Computed values

| compound | symmetry | system | method | remark | result |
|---|---|---|---|---|---|
| Co3Si4 | C2/m | - | r2SCAN meta-GGA | - | ΔH_f -0.22 eV/atom |
| ZnCdW2Se8 | P2 | - | r2SCAN meta-GGA | - | density of electronic states g(E) within roughly 0.4 eV on either side of the Fermi level 0.354 states/eV per atom; formation energy referenced to the Pnc2 phases of ZnWSe4 and CdWSe4 3.232 meV/atom |
| Ti2GaN | P63/mmc | niobium replacing titanium (Nb_{Ti}), 1 in every 16 substituted | PBEsol+DMFT | - | long-time d-shell moment in the paramagnet (maximum over sites) 0.103 μ_B; max. instantaneous d moment 1.694 μ_B |
| In2SnBr2I2 | P-1 | neutral bromine interstitial (Br_{i}), 35-atom supercell, referenced to the pure elements | DFT-LDA | doubtful: it includes the strain energy of another functional's geometry | defect formation energy -0.73 eV |
| VWRu (1 0 0) surface | P4/nmm | 7.6-Å-thick slab | rev-vdW-DF2 | doubtful: it includes the strain energy of another functional's geometry | γ_surf 3.36 J/m2 |
| TaFeRhZn | F-43m | - | GGA-PBEsol | - | V/N 13.4 Å^3/atom |
| BaSrAu3 | Amm2 | - | GGA-PBEsol | - | V/N 27.9 Å^3/atom |
| WAl (1 1 1) surface | Fd-3m | 10.8-Å-thick slab | r2SCAN+rVV10 | - | density of electronic states g(E) within roughly 0.2 eV on either side of the Fermi level 0.463 states/eV per atom |